Formula  Functional  Ru–H distance in the transition state, breaking bond [Å]  Magnitude of the imaginary frequency at the transition state in the rigid-slab approximation [1/cm]  net Bader charge of the adsorbate at the transition state [e]  Zero-point energy correction to the forward activation energy [eV]
splitting of surface-bound RuH into adsorbed ruthenium and hydrogen atoms on Al-terminated RuAl(100)  rev-vdW-DF2  2.16  598  -2.22  -0.04
the reaction RuH(PF2)2(PF3)* → Ru(PF2)2(PF3)* + H* on Ru(0001)  rev-vdW-DF2  3.16  399  -0.49  -0.01
the reaction RuH(PF3)* → Ru(PF3)* + H* on Ru/Si-terminated CsCl-type RuSi(110)  rev-vdW-DF2  2.33  119  -0.87  -0.07